DFT results

Mo2Ni9Ti (Fmmm) by HSEsol => calculated band gap 0.0 eV